Simulation summary

At the SOGGA11 level, RbNa2Au3Bi2 [R-3m] (remark: doubtful: the gap is so narrow that the bands may be inverted) shows a me* of 0.15 m_0.

At the r²SCAN+D3(BJ) level, Br4 Cl2 Lu1 Y1 [C2, monoclinic] (remark: doubtful) shows a me* of 1.29 m_0.

According to PBEsol, ordered AlP0.4As0.6 [Imm2, orthorhombic] (remark: doubtful) has a me* of 0.31 m_0.

According to HISS+SOC, Hf1 In2 Se3 [P2_1/m, monoclinic] has a me* of 0.43 m_0.

At the HSE06+D3 level, GaAlSeS [P3m1] shows a me* of 0.55 m_0.

According to HSE06+D3(BJ), a sheet of Sn2ZnO3 [Pmn21] (2 layers) has a me* of 0.58 m_0.

At the r2SCAN level, As1 Au3 Cs1 Rb2 Sb1 [R3m, rhombohedral] (remark: doubtful) shows a me* of 0.37 m_0.

At the PBEsol level, Ge1 Se2 Sn1 Te2 [P1, triclinic] shows a me* of 0.29 m_0.

According to TASK, BaScAuSe3 [P21/m] has a me* of 0.65 m_0.

At the rVV10 level, a nanosheet of Hf1 Pt2 S6 [R-3, rhombohedral] (1-layer slab) shows a me* of 1.11 m_0.

At the r²SCAN+D3(BJ) level, a nanosheet of Mg1 O6 Si2 Sn1 [R3, rhombohedral] (3 ML) shows a me* of 1.18 m_0.

At the r²SCAN-L level, Hf1 S3 Se3 Zr2 [Cm, monoclinic] (remark: doubtful) shows a me* of 0.64 m_0.

According to r2SCAN, Ag1 Fr3 K2 Sb2 [R-3m, rhombohedral] has a me* of 0.16 m_0.

According to rVV10, a nanosheet of In1 S3 Sc1 [Cmc2_1, orthorhombic] (1-layer slab) (remark: doubtful) has a me* of 0.54 m_0.

At the r2SCAN level, Ge6 S3 Se1 Sn2 Te4 [Pm, monoclinic] (remark: doubtful) shows a me* of 0.36 m_0.

According to r2SCAN, SrAsH [P21/m] has a me* of 0.42 m_0.